Simulation summary

C8H16CuN2O5 (Pmmn)
functional: r²SCAN+rVV10
formation energy: -0.41 eV per atom

TlAsH2Cl8 (P-1)
functional: r²SCAN+rVV10
formation energy: -0.75 eV per atom

Ce2Rh3Ge5 (Ibam)
functional: r2SCAN
formation energy: -0.86 eV per atom

magnesium telluride (MgTe) (P6_3/m)
functional: r²SCAN+rVV10
formation energy: -0.93 eV per atom
experiment: MgTe (wurtzite, P63mc): formation enthalpy -209.2 kJ/mol (298 K)

RbNp2Cl11 (Ibam)
functional: r²SCAN+U
formation energy: -1.76 eV per atom

Ac2NpPuN6 (P21/c)
functional: r2SCAN
formation energy: -1.42 eV per atom

InF (Aem2)
functional: r²SCAN+rVV10
formation energy: -1.82 eV per atom

Tl2TiI5Br (I4mm)
functional: r²SCAN+rVV10
formation energy: -0.84 eV per atom

YSb4Te7 (P-3m1)
functional: r²SCAN+rVV10
formation energy: -0.38 eV per atom

Ca2Ni21B6 (Fm-3m)
functional: r2SCAN
formation energy: -0.22 eV per atom

RbLiGa2H8 (R-3)
functional: r2SCAN
formation energy: -0.20 eV per atom

CaPuTi2O6 (Pc)
functional: r²SCAN+U
formation energy: -3.43 eV per atom

Mg8AgZn2 (C2/m)
functional: r2SCAN
formation energy: -0.06 eV per atom

La3Zn4Si4 (Immm)
functional: r2SCAN
formation energy: -0.65 eV per atom

Ca2MnSbO6 (P-1)
functional: r²SCAN+U
formation energy: -2.54 eV per atom

Ca2Zn17 (R-3m)
functional: r2SCAN
formation energy: -0.20 eV per atom

Cs4Na2ScGaF12 (R-3m)
functional: r2SCAN
formation energy: -3.33 eV per atom

CrV3O9 (C2/c)
functional: r²SCAN+U
formation energy: -2.33 eV per atom

Cs2PaMo3O12 (R-3m)
functional: r2SCAN
formation energy: -2.48 eV per atom

cesium lithium chromate (CsLiCrO4) (P2_1/c)
functional: r2SCAN
formation energy: -2.17 eV per atom

Na3VOS3 (Pnma)
functional: r2SCAN
formation energy: -1.57 eV per atom

Rb4VS4 (P4_2/nmc)
functional: r²SCAN+rVV10
formation energy: -1.35 eV per atom

Rb3Tl3CoF8 (R-3m)
functional: r²SCAN+U
formation energy: -2.36 eV per atom

KBaNpO4 (I4mm)
functional: r2SCAN
formation energy: -3.01 eV per atom